compound & functional & remark & density of states within about 0.2 eV of the Fermi level [states/eV per atom] & mean Fermi velocity [10⁵ m/s] \\
\hline
L12-ordered AgCu3 & optB86b-vdW & doubtful: the k-mesh, or the interpolation on it, may be too coarse & 0.339 & 8.943 \\